Calculated properties

Task: estimate the PBEsol result for trigonal At3KRb2 [P-3m1].
Answer: volume 50.1 Å³ per atom